First-principles data

formula	symmetry	theory	mixing energy relative to Ag2GaBS4 and Ag2GaBSe4 in the I-4 structure [meV per atom]
GaAg2BSeS3	P1, no. 1	r2SCAN+D3(BJ)	0.360